Calculated properties

compound & symmetry & case & theory & result \\
\hline
Fe3Pt2Ni & P4/mmm & (110) surface, 3.7 Å film & hybrid DFT (HSE06) & density of electronic states g(E) within roughly 0.2 eV on either side of the Fermi level 0.292 states/eV per atom; largest atomic spin magnetic moment 3.591 μ_B \\
FeMn3 & - & thin (0001)-oriented layer, about 12 Å thick ({0001} on the underlying hexagonal axes) & DFT-PBEsol & density of electronic states g(E) within roughly 0.2 eV on either side of the Fermi level 1.098 states/eV per atom \\
AlAu & I4/mcm, tetragonal & (101) slab, 10.5 Å film & PBEsol+D3(BJ) & density of electronic states g(E) within roughly 0.2 eV on either side of the Fermi level 0.339 states/eV per atom \\
ZnRh5 & - & thin (101)-oriented layer, about 10 Å thick ({331} on the underlying cubic axes), with Pt for the outermost Rh & HSE12s & density of electronic states g(E) within roughly 0.2 eV on either side of the Fermi level 0.678 states/eV per atom \\
Ti2FeSi2 & C2/m, monoclinic & (010) slab, 7.5 Å film & DFT-PBEsol & density of electronic states g(E) within roughly 0.2 eV on either side of the Fermi level 0.878 states/eV per atom; DOS spin polarization near EF 2.80 %; largest atomic spin magnetic moment 1.128 μ_B \\
CuSr & R-3m, rhombohedral & - & DFT (LDA) & density of electronic states g(E) within roughly 0.2 eV on either side of the Fermi level 0.577 states/eV per atom \\
NbSeTe & R3m, rhombohedral & - & MS-B86bl & density of electronic states g(E) within roughly 0.2 eV on either side of the Fermi level 0.953 states/eV per atom; mean magnitude of the group velocity on the Fermi surface 2.224 10⁵ m/s \\
CaSn4Se6 & - & (100) film, about 9 Å thick (on the ordered crystal's own axes) & BEEF-vdW & density of electronic states g(E) within roughly 0.2 eV on either side of the Fermi level 0.415 states/eV per atom \\
AgPtY & Cmcm, orthorhombic & (010) slab, 14.3 Å film & BEEF-vdW & density of electronic states g(E) within roughly 0.2 eV on either side of the Fermi level 0.472 states/eV per atom \\
VHfGe & P4/nmm, tetragonal & - & r2SCAN+SOC & density of electronic states g(E) within roughly 0.2 eV on either side of the Fermi level 0.397 states/eV per atom \\
Hg2U & P6/mmm, hexagonal & (10-10) slab, 13.2 Å film & WC & density of electronic states g(E) within roughly 0.2 eV on either side of the Fermi level 1.828 states/eV per atom; DOS spin polarization near EF 55.95 %; largest atomic spin magnetic moment 2.741 μ_B \\
La4BBrCl4 & C2/m, monoclinic & - & r2SCAN+SOC & density of electronic states g(E) within roughly 0.2 eV on either side of the Fermi level 0.439 states/eV per atom \\